crystal & symmetry & theory & result \\
\hline
Tl$_{2}$PbS$_{2}$ & P$\bar{3}$m1, trigonal & r2SCAN+rVV10 & ρ$_{calc}$ 7.87 g/cm³; E$_{hull}$ (compound itself excluded from the hull) 4 meV atom⁻¹; atomisation energy per atom 3.29 eV atom⁻¹ \\
Ti$_{2}$AlB$_{2}$ & Cmmm, orthorhombic & r2SCAN & enthalpy of formation -0.82 eV atom⁻¹ \\